{"compound": "Ti(0001) with 3.4 I per nm² on its terrace", "system": "etch step *TiI3 + *I → TiI4(g) (the Ti is an adatom, and takes I from the terrace), 1.19 nm² cell", "method": "rev-vdW-DF2//r2SCAN+rVV10", "remark": "not checked against measurements; its electronic state is in doubt; other bonds change too; r2SCAN+rVV10's magnetism here may be an artefact; the reference surface isn't in its lowest form", "desorption energy (E_des) of the gas-phase product [eV]": 6.39}
{"compound": "bare monoclinic ZrO2(001)", "system": "etch step *Zr + *OH + HCl(g) → *Zr-Cl + H2O(g) (HCl turning OH into H2O; once the site has reacted with 1 HCl), 1.07 nm² cell", "method": "r2SCAN+rVV10", "remark": "not checked against measurements; includes a rearrangement after desorption; the reference surface relaxed to a lower form; the surface is metastable, as it has a lower form", "desorption energy of the gas-phase product [eV]": 0.16}
{"compound": "(101) surface of α-cristobalite SiO2 with 4.9 Q³ silanols per nm²", "system": "reaction O-AlMe2* + H2 → O-AlHMe* + CH4 (co-reactant's ligand exchange; following O-H* + AlMe3 → O-AlMe2* + CH4; the grafted Al is bonded to one O and one OH of the surface), 1.63 nm² cell", "method": "HSE06-D3(BJ)//r2SCAN+rVV10", "remark": "not checked against measurements; includes a rearrangement after desorption", "desorption energy E_des of the gaseous product [eV]": -0.48}
{"compound": "Cl/Ge(001)-(2×1)", "system": "reaction P(SiH3)3(g) + Cl* → P(SiH3)2* + SiH3Cl(g) (exchange with a surface group; the two bonds swap partners) at a surface Ge atom, 2.56 nm² cell", "method": "r2SCAN+rVV10", "remark": "not checked against measurements; includes a rearrangement after desorption", "E_des of the gaseous product [eV]": -0.16}
{"compound": "clean InP(110) slab", "system": "etch step *PH2 + *PH → *P + PH3(g) (PH3 forming from PH2 and a neighbouring PH; once the site has reacted with 3 HF), 1.47 nm² cell", "method": "HSE06-D3(BJ)//r2SCAN+rVV10", "remark": "not checked against measurements; a better way to the gas may need less; the reference surface relaxed to a lower form", "desorption energy (E_des) of the gas-phase product [eV]": 1.35}
{"compound": "clean (110) facet of In0.5Ga0.5As", "system": "etch step *Ga + *AsH2 + HBr(g) → *Ga-Br + AsH3(g) (HBr turning AsH2 into AsH3, with its Br going to Ga; once the site has reacted with 2 HBr), 1.46 nm² cell", "method": "rev-vdW-DF2//r2SCAN+rVV10", "remark": "not checked against measurements; a better way to the gas may need less; includes a rearrangement after desorption; the alloy is an ordered stand-in", "desorption energy of the gas-phase product [eV]": -0.05}
{"compound": "Ru(10-10) bearing 1.1 terrace F per nm²", "system": "etch step *RuO + *F → RuOF(g) (the Ru is an adatom, and takes F from the terrace), 0.92 nm² cell", "method": "RPBE//r2SCAN+rVV10", "remark": "not checked against measurements; its electronic state is in doubt; r2SCAN+rVV10's magnetism here may be an artefact; the open-shell product is less sure; the product is barely a minimum", "desorption energy (E_des) of the gas-phase product [eV]": 4.25}
{"compound": "a-Al2O3 with a surface fluorine concentration of 7.2 at./nm²", "system": "etch step *AlF2 + *O + HF(g) + H2O(g) → *AlF2-F + *O-H + H2O(g), where F is shared with Al (HF splitting its H-F bond over AlF2 and O, with H2O as the proton's relay), at a site with one Al that starts bonded to F at 1.65, F at 1.72, O at 1.79 and O at 1.82 Å, 1.11 nm² cell", "method": "RPBE//r2SCAN+rVV10", "remark": "not checked against measurements; a better way to the gas may need less; one patch of a glass that a learned potential made; one site of one small amorphous model; other bonds change too; the surface is metastable, as it has a lower form", "desorption energy of the gas-phase product [eV]": 0.16}
{"compound": "otherwise H-covered AlN(0001)", "system": "reaction OH* + H* → O* + H2(g) (elimination from an adsorbed fragment; the group's H leaves with the other site's H, and its O atom bonds to that site) at two neighbouring top atoms (Al-OH and Al-H), H on three top atoms in four, 1.00 nm² cell", "method": "RPBE//r2SCAN+rVV10", "remark": "not checked against measurements; the surface rearranged as it relaxed", "E_des of the gaseous product [eV]": -0.08}
{"compound": "GaF3(01-12) surface with one added formula unit of GaF3", "system": "ligand transfer F* + SiCl2(CH3)2 → Cl* + SiFCl(CH3)2, which hands Cl to the added Ga atom (originally bonded to 6 F), 2.01 nm² cell", "method": "ωB97M-V//r2SCAN+rVV10", "remark": "not checked against measurements; includes a rearrangement after desorption; the product has a lower form", "desorption energy (E_des) of the gas-phase product [eV]": -0.07}
{"compound": "hydroxylated C-type (bixbyite) In2O3(111) with 3.4 bridging OH per square nanometre", "system": "etch step *In + *OH + HBr(g) → *In-Br + H2O(g) (HBr turning OH into H2O), 1.78 nm² cell", "method": "r2SCAN+rVV10", "remark": "not checked against measurements; a better way to the gas may need less", "desorption energy of the gas-phase product [eV]": 1.05}
{"compound": "β-Si3N4(0001) with a mixed termination of 6.0 OH nm⁻² and 6.0 NH nm⁻²", "system": "etch step (*N)2(*NH)Si(OH) + HF(g) + NH3(g) → (*N)(*NH)SiF(OH) + *NH + NH3(g) (HF breaking the Si-N back bond (to *N), with NH3 as the proton's relay), 1.50 nm² cell", "method": "RPBE//r2SCAN+rVV10", "remark": "not checked against measurements; a better way to the gas may need less; the surface is metastable, as it has a lower form", "desorption energy of the gas-phase product [eV]": 0.07}
{"compound": "amorphous Ta2O5 with 4.7×10¹⁴ OH/cm²", "system": "reaction O-H* + O-TaCl4* → (O)2TaCl3* + HCl (later ligand exchange; following O-H* + TaCl5 → O-TaCl4* + HCl; the grafted Ta is bonded to one O of the surface; one surface proton has also moved), 1.27 nm² cell", "method": "r2SCAN+rVV10", "remark": "not checked against measurements; includes a rearrangement after desorption; may be largely strain; one patch of a glass that a learned potential made", "E_des of the gaseous product [eV]": -0.01}
{"compound": "dimerized Si0.5Ge0.5(100) with OH at the Si end and H at the Ge end of each dimer, on alternating sides of the row", "system": "etch step (*Ge)2(*GeH)Si(OH) + HF(g) + HF(g) → (*Ge)(*GeH)SiF(OH) + *GeH + HF(g) (HF breaking the Si-Ge back bond, with a second HF as the proton's relay), at the Si that starts bonded to O at 1.66, Ge at 2.39, Ge at 2.39 and Ge at 2.46 Å, whose 2.39 Å bond breaks, 1.22 nm² cell", "method": "HSE06-D3(BJ)//r2SCAN+rVV10 with a ωB97M-V cluster correction", "remark": "not checked against measurements; a better way to the gas may need less; one random arrangement of the alloy", "desorption energy of the gas-phase product [eV]": 0.30}
{"compound": "otherwise clean 2×1-reconstructed Ge(001) with the first atom's dimer partner replaced by one Ga atom", "system": "reaction H* + H* → H2(g) (recombinative desorption) at neighbouring atoms of two dimers in one row (Ge-H and Ge-H), 2.56 nm² cell", "method": "r2SCAN+rVV10", "remark": "not checked against measurements; includes a rearrangement after desorption", "E_des of the gaseous product [eV]": -0.12}
{"compound": "bare anatase TiO2(101)", "system": "etch step *OH + *OH → *O + H2O(g) (H2O forming from OH and a neighbouring OH; once the site has reacted with 2 HBr), 1.16 nm² cell", "method": "rev-vdW-DF2//r2SCAN+rVV10", "remark": "not checked against measurements; includes a rearrangement after desorption", "desorption energy of the gas-phase product [eV]": 0.67}